We ran r²SCAN+D3(BJ) on Bi3TeS3 (Cm, No. 8) (remark: doubtful) and found that its enthalpy of mixing ΔH_mix from the R-3m end members Bi3Te4 and Bi3S4 is -5.782 meV/atom.
We ran r²SCAN+D3(BJ) on ordered Bi3Te1.5S2.5 (Cm, No. 8) (remark: doubtful: the cell and its end members may not have kept one structure) and found that its enthalpy of mixing ΔH_mix from the R-3m end members Bi3Te4 and Bi3S4 is 8.036 meV/atom.